First-principles data

We ran r2SCAN meta-GGA on CaMgFe3Si3N8 (P-4, #81) and found that its crystal density is 4.00 g/cc, its ΔE vs. competing phases is 131 meV/atom, its cohesive energy is 5.20 eV per atom and its DOS at the Fermi level is 0.40 per eV per atom.
When CaNb2CN2 (P-3m1, #164) is calculated with r2SCAN meta-GGA, the crystal density is 6.22 g/cc, the cohesive energy is 6.52 eV per atom and the DOS at the Fermi level is 0.184 per eV per atom.
When Li2BaTe2 (Pnma) is calculated with r2SCAN meta-GGA, the crystal density is 4.58 g/cc, the ΔE vs. competing phases is 25 meV/atom and the cohesive energy is 3.49 eV per atom.
When Bi6WO12 (R-3, #148) is calculated with r2SCAN meta-GGA, the crystal density is 9.19 g/cc, the ΔE vs. competing phases is 13 meV/atom and the cohesive energy is 4.47 eV per atom.